First-principles data

Crystal; Space group; Case; Method; Remark; Substitution energy [eV]
monoclinic Si8C5Ge3; Cm, No. 8; As_Ge (site 1 of 3), 1 in 6; PET-MAD-S 1.6 (machine-learned potential); -; -0.2
monoclinic In3Zn8Ca3; C2/m, No. 12; Ga_In (8-fold site), 1 in 6; HSE06; -; 0.0
orthorhombic Ga5InP4As2; C222, No. 21; Se_As, 1 in 4; GGA-PBEsol; doubtful; 0.4
orthorhombic MoWS3Se; Pmc21, No. 26; Sb_S (site 3 of 3), 1 in 12; r2SCAN-L; doubtful: it includes the strain energy of another functional's geometry; 2.4
Cu2ZnGeTe4; I-42m; Cr substituting for Zn, 1 in 4; HSE06; doubtful: it includes the strain energy of another functional's geometry; 0.8
monoclinic Nb2Ti3C4; C2/m, No. 12; N_C (next to 1 Nb and 5 Ti), 1 in 12; r2SCAN+rVV10; -; -2.0
orthorhombic Ca5Ge3O; Fmmm, No. 69; Si_Ge (8-fold site), 1 in 12; r2SCAN+rVV10; -; 0.6
delafossite silver indium oxide; R-3m, No. 166; Sc_In, 1 in 7; r2SCAN+D3(BJ); -; -4.8
HfZrSeTe3; Cm; I substituting for Te (site 2 of 3), 1 in 18; PET-OMAD-S (machine-learned potential); doubtful: it includes the strain energy of another functional's geometry; -0.4
tetragonal Zn4FeSc5; P4/mmm, No. 123; Al_Zn (next to 8 Sc and 6 Zn), 1 in 16; OFR2; doubtful: it includes the strain energy of another functional's geometry; -0.1
AgCuZnGeTe4; I-4; Pb substituting for Ag, 1 in 4; r2SCAN+SOC; doubtful: it includes the strain energy of another functional's geometry; 1.0
rhombohedral AgPd2Y4; R-3m, No. 166; Co_Pd, 1 in 8; PET-OMat-S (machine-learned potential); -; 1.3
orthorhombic strontium scandate (SrSc2O4); Cmcm, No. 63; Pb_Sc, 1 in 12; GGA-PBEsol; -; 7.5
Y6CoCu5; C2/m; Li substituting for Cu (site 2 of 3), 1 in 10; BEEF-vdW; -; 0.7
tetragonal Nb5Ba2O9; P4/mmm, No. 123; Na_Ba, 1 in 4; MS-PBEl; doubtful: it includes the strain energy of another functional's geometry; 1.9
γ-indium(II) selenide; -; Pt_In (site 2 of 2), 1 in 14; GAM; doubtful: it includes the strain energy of another functional's geometry; 1.7
tetragonal Ga5InAs6; P-4m2, No. 115; Si_Ga (site 3 of 3), 1 in 20; MACE-MPA-0 (machine-learned potential); -; 0.9
tetragonal Au4Pd2Ca; I4/mmm, No. 139; Cd_Au, 1 in 16; HSE06; -; -0.4
monoclinic Pt2SnHfSe8; P2/m, No. 10; Ga_Pt (site 2 of 2), 1 in 4; r2SCAN+rVV10; -; 0.0
hexagonal Nb3S4; P63/m, No. 176; Fe_Nb, 1 in 12; HSE06; -; 1.7
rhombohedral AlGaN2; R3m, No. 160; C_N (next to 1 Al and 3 Ga), 1 in 16; PBEsol+D3; doubtful: it includes the strain energy of another functional's geometry; 4.1
rhombohedral In7Te10; R32, No. 155; Ni_In (site 1 of 3), 1 in 14; MACE-MPA-0 (machine-learned potential); -; 1.2
trigonal WNbTa2S8; P3m1, No. 156; Ta-site vanadium (site 2 of 2), 1 in 6; rVV10; -; 0.4
monoclinic Nb2TiSnS8; C2, No. 5; Bi_Sn, 1 in 4; PET-OMAD-S (machine-learned potential); doubtful: it includes the strain energy of another functional's geometry; 0.6